Simulation summary

| Formula | Symmetry | Case | Theory | Remark | Result |
|---|---|---|---|---|---|
| bare monoclinic HfO2(-111) | - | recoil ejection of O from the surface, kick along the outward normal to the O atom, which has 3 O-Hf bonds to the surface and lies 0.46 Å below the highest atom, 1.31 nm² cell at 0 K, one trajectory after a recoil of 10.77 eV | r²SCAN molecular dynamics | - | magnetic moment within the O's atomic spheres (at 56.74 fs) 1.28 μB; magnetic moment within the O's atomic spheres (at 71.35 fs) 1.32 μB |
| wet-etch step in which liquid water breaks the Si-C bond of Si(CH2SiH3)2(OH)-CH2SiH3 (cluster model for SiC or SiCO) | - | 3 further explicit waters, in pure water, an alternative to the lowest path found, dissociative path | ωB97M-V/C-PCM//B3LYP-D4 | this method missed its lab check; rough, as a constrained structure stands in for a saddle | Gibbs energy barrier at 25 °C (largest rise from the reactants or any minimum reached first) 208.5 kJ/mol |
| CdSe | F-43m | (111) intrinsic stacking fault, repeated every 50 Å | r2SCAN meta-GGA | not checked against measurements; a shift away from the gap comes only from the repetition | computed band gap narrowing -0.004 eV; valence band edge relative to the perfect crystal's 0.004 eV; conduction band edge relative to the perfect crystal's 0.008 eV |
| β-Si3N4(0001) (NH2: 6.0 nm⁻², NH: 6.0 nm⁻²) | - | etch step (*N)2(*NH)SiF + HF(g) → (*N)2SiF2···*NH2 (HF adding across the Si-N back bond (to *NH); biaxially strained by +2%), 1.56 nm² cell | r²SCAN+rVV10 | - | zero-point correction to the activation barrier (from the adsorbed state) 0.03 eV; zero-point correction to the transition-state energy (relative to the separated reactants) 0.10 eV; zero-point correction to the adsorption energy before reaction 0.07 eV; zero-point correction to the reaction energy (from the separated reactants to the product) 0.14 eV |
| C2/m β-Ga2O3 with 2.5% Ge substitution on the Ga sublattice (9.5×10²⁰ dopants/cm³) | - | periodic array of neutral dopants, site beside 4 O, at the undoped r2SCAN lattice, a competing form, moved to the site beside 6 O, site symmetry m | r2SCAN meta-GGA | not checked against measurements | energy relative to the preferred form with site symmetry m 0.10 eV; mean nearest-neighbor distance of Ge 1.928 Å; shortest nearest-neighbor distance of Ge 1.882 Å; longest nearest-neighbor distance of Ge 1.989 Å; displacement of Ge from the lattice site 0.02 Å |
| gaseous GeCl3⁻ | - | singlet, anion of: trichlorogermyl radical | ωB97X-D3(BJ) | - | Hirshfeld charge on the Ge atom 0.06 e; Hirshfeld charge on each Cl atom -0.35 e |
| amorphous In-Ga-Zn oxide (In:Ga:Zn = 5:1:6) | - | O atom (neighbours Ga at 1.86 Å (which has 4 O), Zn at 1.96 Å (4 O), In at 2.15 Å (5 O), Zn at 2.29 Å (4 O); 2.83 Å from the defect) at an O vacancy (charge +2; the missing O was bonded to 1 In, 1 Ga and 2 Zn; nearest metals In at 2.2 Å, Zn at 2.6 Å, Zn at 2.8 Å, Ga at 2.9 Å and Zn at 3.0 Å) | r2SCAN meta-GGA | not checked against measurements; a learned potential made the glass; the structure isn't a minimum in HSE06; without the cell's charged background, about 0.2 eV higher per unit of positive charge; with the core hole its sign may differ | initial-state O 1s binding-energy shift (relative to its element's mean in the defect-free film) 0.63 eV; initial-state O 1s binding-energy shift (relative to the same atom without the defect) 0.47 eV |
| CCHCHCHC* on Ni(111) | - | - | optB88-vdW//rev-vdW-DF2 | the same calculation in rev-vdW-DF2 missed its lab check | formation energy (against CH4(g) and H2(g)) 5.12 eV |
| decomposition of SiHBr2* into SiHBr* and Br* over Si/Ti-terminated TiSi2(131) in the C54 phase (lattice constants ordered a < b < c) | - | - | rev-vdW-DF2 | not checked against measurements | reaction energy (each species adsorbed separately) -0.81 eV |
| one Sb atom on free-standing monolayer 1H-WS2 with O in place of one S of the upper face | - | at the transition state for passing through | r²SCAN+rVV10 | - | deformation energy of the sheet 9.48 eV |
| C2H4 adsorbed on Ni-terminated δ-Ni2Si(100) (axes b < a < c) | - | - | rev-vdW-DF2 | - | shortest bond from adsorbate C to surface Ni 2.06 Å; C-H bond length within the adsorbate 1.09 Å; C-C bond length within the adsorbate 1.40 Å |
| F on O's site in amorphous In-Ga-Zn oxide (In:Ga:Zn = 1:2:1) | - | at an O site originally bonded to Ga at 1.84 Å, Ga at 1.93 Å, In at 2.10 Å, Zn at 2.30 Å, Fermi level at the conduction band minimum, against ½F2 and ½O2 | DD-PBE0 | a learned potential made the glass; not checked against measurements; one site in one model | formation energy (charge +1) 0.00 eV; formation energy (charge -1) -0.27 eV |
| the reaction Cu(cyclo[CCHCHCHCH])* → Cu* + cyclo[CCHCHCHCH]* on Al-terminated θ-CuAl2(001) | - | - | rev-vdW-DF2 | this method missed its lab check; the saddle has no imaginary mode on a rigid slab; the surface itself rearranges | activation barrier from the adsorbed reactant 0.16 eV |
| the aqueous cleavage of the Si-O bond of Si(OH)3-OSiH3 (a cluster model of SiO2) by water (helped by H2SO4) | - | 3 further explicit waters, etchant at 1 mol/L, its parts already together, associative path | ωB97M-V/SMD//B3LYP-D4 | this method missed its lab check; in ωB97M-V/SMD it lies below a neighboring minimum, so is no barrier from that side | Gibbs energy of the second transition state relative to the separated reactants (H transfer, 25 °C) 71.3 kJ/mol; Gibbs energy of the third transition state relative to the separated reactants (Si-O breaks, 25 °C) 72.6 kJ/mol |
| amorphous In-Zn oxide (In:Zn = 1:5) | - | O atom (bonded to 1 In and 3 Zn at 1.99 to 2.16 Å), defect-free, quenched sample 1 | r²SCAN with semicore states | such values missed their lab check; a learned potential made the glass | quadrupole coupling C_Q of ¹⁷O 3.99 MHz |
| BPSG with an atomic ratio B:P:Si = 3:2:14 (modeled as Si28B6P4O75) | - | reaction Si-O + H2 → Si-H + H-O of one molecule with one Si-O bond, at one 1.6 Å bond picked for a low transition state, with the attacked Si bonded to 4 O, and the leaving O to 2 Si at an angle of 149° to the bond | PBE0-D3(BJ) on r²SCAN+rVV10 geometries | barely checked against measurements; the glass is a bond-switching model; other bonds change too; probably about 0.2 eV too low, to judge by coupled cluster on molecules; a higher saddle may lie on the way | transition-state energy (relative to the free gas and the empty glass) 1.61 eV; activation barrier (from the molecule's lowest state beside the bond) 1.49 eV |
| reaction Mo((CH3)3CN)2(N(CH3)2)2* → Mo((CH3)3CN)2(CH3NCH2)(N(CH3)2)* + H* on Mo(110) precovered with 11.4 Si per nm² | - | 1.75 nm² cell | harmonic transition-state theory on optB88-vdW//rev-vdW-DF2 | the same calculation in rev-vdW-DF2 missed its lab check on clean surfaces' barriers; the surface itself rearranges; the barrier may be too high, as the path starts above the reactants' lowest state; may be too fast, as any rise to the separated fragments isn't counted | log10 of the forward rate constant in s⁻¹ (200 °C) 3.0; log10 of the forward rate constant in s⁻¹ (300 °C) 4.9; log10 of the forward rate constant in s⁻¹ (400 °C) 6.2 |
| 1H-TaS2 monolayer, free-standing, with one top-side S point vacancy and one Pt atom | - | - | r²SCAN+rVV10 on rev-vdW-DF2 geometries | this method missed its lab check; noisy, as this method makes the sheet falsely magnetic | binding energy (at its deepest site, against the free atom, positive if bound) 6.17 eV; energy relative to the free atom (at the transition state for passing through) -3.10 eV; energy relative to an adatom on the pristine sheet (at its deepest site) -2.43 eV; energy relative to an adatom on the pristine sheet (at the transition state for passing through) 0.64 eV |
| Pt/o-Hf0.5Zr0.5O2/Pt stack in short circuit ((001)-oriented Pca2_1 film, (110)-oriented metal) | - | 8 cation planes thick, ordered alloy, fcc Pt strained to fit the film, abrupt single-domain model, polarization counted from cubic fluorite, polarized from bottom to top, with one O vacancy in the outermost layer at the bottom interface, one per 79 Å², neutral cell | r²SCAN+rVV10 | not checked against measurements; the electrode is strained by up to 5.7%; an electrode reconstructed | vacancy formation energy (relative to O2 at 0 K, uncorrected) 2.69 eV; number of electrons that the defect gives the bottom electrode's own atoms (Bader) 0.79; number of electrons that the defect gives the top electrode's own atoms (Bader) 0.03 |
| pristine (0001) facet of α-phase Al2O3 | - | surface O atom (bonded to 2 Al, and to Si of the adsorbate; 0.4 Å above the adsorbate-free surface's top heavy atom) beside reacted SiHMe3 (split into C2H7Si (on Al and O) and CH3 (on Al)), coverage 0.73 per nm² | r²SCAN on r²SCAN+rVV10 geometries | other products may be lower | Bader charge of O (ground state) -1.67 e; Bader charge of O (with the core hole, counting its charge) -0.98 e |
| ScAl3 | Pm-3m | freestanding 1.42 nm (111) film, 6 atomic layers | r2SCAN meta-GGA | this method missed its lab check on elements' work functions | work function 4.38 eV |
| tetragonal (P4mm) BaTiO3(001) sandwiched between SrO-terminated SrRuO3(001) electrodes under short-circuit conditions | - | 17 cation planes thick, ending in TiO2, cubic perovskite SrRuO3 strained to fit the film, abrupt single-domain model, with Zr in place of all the outermost cations at its top interface, at the bottom electrode | PBEsol with a finer k-mesh on r²SCAN+rVV10 geometries | the same calculation in r2SCAN+rVV10 missed its lab check; a band edge is near the Fermi level in r2SCAN+rVV10, so carriers may spill into the film; includes any change in the interface's bonding | change in the electron barrier on polarization switching (pointing away from the electrode minus toward it) 0.84 eV |
| chromium–tin neutral-atom pair in isolation | - | lowest electronic state found, relative to the separate atoms | scalar-relativistic PBE0 | not checked against measurements | interaction energy (2.2 Å apart) -0.117 eV; interaction energy (2.4 Å apart) -0.928 eV |
| polar orthorhombic HfO2 (space group 29) with a cation-site Zr fraction of 50% | - | stress-free, one quasi-random Hf16Zr16O64 cell, uniform polarization reversal with the polar and spacer layers swapping roles | r²SCAN+rVV10 | - | mean travel of the anions relative to the cations 0.574 Å; effective charge of an anion over its travel -1.96 e |